First-principles data

Crystal	Space group	System	Method	Result
Ga2Pd2La	I4/mmm, no. 139	-	DFT-r2SCAN	magnetic moment 0.0 μB per atom
MoCu2O4	C2/c, no. 15	-	r²SCAN+U	shear modulus 28 GPa; Young's modulus 74 GPa
PdFeTi2	Fm-3m, no. 225	(111) face	DFT-r2SCAN	work function 3.8 eV
B5C3N4	R-3m, no. 166	-	DFT-r2SCAN	volume 10 Å³ per atom